Calculated properties

InAl3P4 [P-43m], Pd on In's site, an ordered alloy, in the growth that favours it most, with chemical potentials relative to the elements of -0.79 eV for Pd and -0.4 eV for In by r2SCAN with HSE06 band edges (remark: an unsure finite-size correction; not checked against measurements) → formation energy with Fermi level at valence band top (charge -3) 8.06 eV
reconstructed m-HfO2(001) (initially bare) with 11.4 per nm² of O→2 F substitutions, recoil ejection of HfF from the surface, kick along the outward normal to the group HfF as a whole with ligands that it shared with its neighbours, which has 2 Hf-O, 4 Hf-F and 1 F-Hf bonds to the surface and whose Hf lies 1.22 Å below the highest atom, 1.06 nm² cell at 0 K, one trajectory after a recoil of 20.23 eV, the departing fragment being the kicked atoms with any ligands that hung on them, less any that have broken away by r2SCAN molecular dynamics (remark: may be off, as the trajectory didn't conserve energy well) → rise of the departing fragment (at 349.18 fs) 6.51 Å, rise of the departing fragment (at 391.96 fs) 7.01 Å